crystal; symmetry; theory; remark; mixing energy relative to Tl2GeCl3I3 and In2GeCl3I3 in the R3m structure [meV/atom]
TlInGeCl3I3; R3m; DFT (PBE); doubtful: the cell and its end members may not have kept one structure; -1.002